compound	space group	system	method	remark	result
bare p(2×2)-reconstructed Si(100) surface (buckled dimers)	-	etch step SOCl2(g) → Cl (on 1 Si) + SOCl (on 1 Si) (SOCl2 breaking its S-Cl bond), 1.18 nm² slab model	r2SCAN+rVV10	-	change in the cell's outward dipole (with the products adsorbed, from the surface before the step) -0.17 e Å
indium gallium zinc oxide	R3m	Na substitutional on In, ordered approximant, 1e20 defects/cc, each with charge -2, excl. free-carrier scattering, directional avg.	HSE06 (partly with r2SCAN force constants) + T-matrix and Boltzmann transport	the same calculation in r2SCAN missed its lab check on dopants that give free carriers; the defect's scattering is probably a little low; the change in the bonds probably reaches beyond the atoms calculated; the real, disordered material conducts heat much less well	lattice thermal conductivity at 200 K 34.8 W/(m K); lattice thermal conductivity at 400 K 15.7 W/(m K); lattice thermal conductivity at 600 K 10.2 W/(m K)
an isolated pair of neutral Ga and Au atoms	-	lowest electronic state found, head-on collision, by centre-of-mass energy	scalar-relativistic r2SCAN	not checked against measurements	distance of closest approach (at 1 eV) 1.802 Å; distance of closest approach (at 3 eV) 1.732 Å; distance of closest approach (at 10 eV) 1.587 Å; distance of closest approach (at 30 eV) 1.393 Å; distance of closest approach (at 100 eV) 1.145 Å; distance of closest approach (at 300 eV) 0.907 Å
gas-phase dissociative electron attachment e⁻ + GaMe2(NC4H8) → GaMe(NC4H8)⁻ + CH3	-	ligand: pyrrolidino	ωB97M-V//ωB97X-D3(BJ)	not checked against measurements	thermochemical threshold energy at 0 K 1.99 eV